Calculations on AgAu2Cu2 in No. 15 (-0.75% isotropic strain within the (001) plane) with r2SCAN yield a softest optical mode frequency at q = 0 (negative if unstable) of 32.52 1/cm. Calculations on HfTaV in Imma with PET-MAD-S 1.6 (machine-learned potential) yield a softest optical mode frequency at q = 0 (negative if unstable) of 87.98 1/cm. With rVV10, we obtain for PbCl4 in No. 15 (under 3 GPa) a softest optical mode frequency at q = 0 (negative if unstable) of 38.09 1/cm. With PBEsol, we obtain for YHOSe in No. 11 a softest optical mode frequency at q = 0 (negative if unstable) of 92.23 1/cm, a one-third of the trace of the high-frequency dielectric tensor of 5.670 and a directionally averaged long-wavelength refractive index of 2.381. Calculations on B4N2PAs in No. 156 (under 6 GPa) with HSE06 yield a softest optical mode frequency at q = 0 (negative if unstable) of 136.0 1/cm. Calculations on Ba4SbTe2I in I4/mmm with r2SCAN+D3(BJ) yield a softest optical mode frequency at q = 0 (negative if unstable) of 39.99 1/cm. Calculations on PbPd2Mn in No. 225 (under biaxial strain of +2.4% in the (001) plane, other dimensions fixed) with PBEsol yield a softest optical mode frequency at q = 0 (negative if unstable) of 79.81 1/cm. Calculations on Co6Ti4MgLu in No. 139 with PET-OMat-S (machine-learned potential) yield a softest optical mode frequency at q = 0 (negative if unstable) of 87.95 1/cm. Calculations on PF3 in No. 40 (under 1 GPa) with rVV10 yield a softest optical mode frequency at q = 0 (negative if unstable) of 62.18 1/cm. With r2SCAN, we obtain for ZrHfCa2As4 in No. 10 a softest optical mode frequency at q = 0 (negative if unstable) of 80.33 1/cm. Calculations on In3Hg2CdSb3S3 in No. 8 with r2SCAN yield a softest optical mode frequency at q = 0 (negative if unstable) of 13.36 1/cm. Calculations on AuSbO4 in C2/c with LDA yield a softest optical mode frequency at q = 0 (negative if unstable) of 90.57 1/cm.